Calculated properties

| compound | symmetry | functional | average volume per atom [Å³/atom] |
|---|---|---|---|
| BaSrZnO2Br2 | Cm | r²SCAN | 24 |
| In2B2AsSb3 | Pmm2 | PET-OMAD-S (machine-learned potential) | 24 |
| TaInO2 | R-3m, #166 | vdW-DF-C09 | 14 |
| CaMg5Sb4 | P-3m1, #164 | MS1 | 28 |